DFT (r2SCAN) predicts that ZrRhAu2 in I4/mmm has a plasma frequency ωp of 4.30 eV, an rms electron group velocity at EF of 6.60 ×10⁵ m/s, a resistivity–mean free path product (ρλ) of 18.7 ×10⁻¹⁶ Ω m², an ωp,min of 3.57 eV, a maximum plasma frequency of 4.63 eV and a product of resistivity and electron mean free path along the most favourable axis of 16.1 ×10⁻¹⁶ Ω m².